According to PBEsol+SOC, SrCo2As2 in I4/mmm has a magnetic moment per atom of 0.23 Bohr magnetons per atom. According to PET-OMAD-S (machine-learned potential), CuP3Si2 in Imm2, No. 44 has a bulk modulus K of 101 GPa. At the DFT-PBEsol level, Br2K in C2/m, No. 12 (+4.5% equibiaxial strain in (100)) (remark: without LO-TO splitting) shows a highest Γ-point phonon frequency of 209 cm^-1. Measurements on unstrained FePt3 (Pm-3m) find an ordered moment of 3.3 μB (for Fe). According to DFT-HSE06, isoferroplatinum (FePt3) (under uniaxial strain of +3% in the [110] direction, other dimensions fixed) (remark: not the ground state) has a DOS near E_F (about ±0.2 eV) of 0.340 states/eV per atom, a spin polarisation of the electronic states near the Fermi level of -24.08 %, a maximum local spin moment of 3.877 μB, a ΔE vs. the undeformed cell of 15.33 meV atom⁻¹ and a uniaxial stress (tension positive) of 10.53 GPa. At the MACE-MPA-0 (machine-learned potential) level, Al4Ge in I4/m, No. 87 shows a V/N of 16.8 A^3/atom. At the DFT-r2SCAN level, MnP-type nickel monogermanide (-0.8% equibiaxial strain in (010)) shows a lowest optical-branch frequency at the BZ center (negative for an imaginary mode) of 103.2 cm^-1. According to MACE-MPA-0 (machine-learned potential), Br4KRb2Tl in P2/m, No. 10 has a formation energy of -1.67 eV per atom. According to HSE12s, Nb2ScSi2 in P4/mbm, No. 127 has a DOS near E_F (about ±0.2 eV) of 0.305 states/eV per atom. According to SevenNet-0 (machine-learned potential), YScF6 in Fm-3m (remark: without LO-TO splitting) has a highest Γ-point phonon frequency of 609 cm^-1. At the DFT-PBEsol level, Mg3S2Se4Zn3 in Cm, No. 8 (+1% uniaxial deformation along [010]) shows a lowest optical-branch frequency at the BZ center (negative for an imaginary mode) of 50.47 cm^-1. At the DFT-PBEsol level, K2PdPt2Te4 in Fmmm (remark: doubtful: the gap is so narrow that the bands may be inverted) shows an electron effective mass m* of 0.37 mₑ. According to DFT-PBEsol, AlInLa2 in P4/mmm, No. 123 has an elastic stiffness c13 of 47.37 GPa, an elastic stiffness c33 of 67.65 GPa, an elastic stiffness c44 of 45.62 GPa, a ħω_p (directional average) of 2.966 eV, a Drude ħω_p (ab-plane component) of 3.001 eV and an intraband plasma frequency ω_p (E ∥ c) of 2.895 eV. According to PBE0, Be2Zn3S4Se in I-4m2 (remark: without LO-TO splitting) has a highest Γ-point phonon frequency of 599 cm^-1. At the DFT-r2SCAN level, Hf2CGe in R3m shows a formation energy of -0.88 eV per atom. According to rev-vdW-DF2, In2Mg in P-62m, No. 189 (remark: doubtful: it includes the strain energy of another functional's geometry) has a formation energy of 0.00 eV per atom. According to MACE-MPA-0 (machine-learned potential), C3Nb5W in P3m1, No. 156 (remark: without LO-TO splitting) has a highest Γ-point phonon frequency of 562 cm^-1.